Computed values

Crystal & Space group & System & Theory & Result \\
\hline
Pt4Ni3Ga & C2/m & - & HSE06 & density of states within about 0.4 eV of the Fermi level 0.284 states/eV per atom; spin polarisation near the Fermi level -25.80 %; largest spin moment on one atom 1.323 μB \\
MgSc2Au4Al & R-3m & neutral Sc vacancy, 32-atom cell & HSE06 & density of states within about 0.4 eV of the Fermi level 0.372 states/eV per atom \\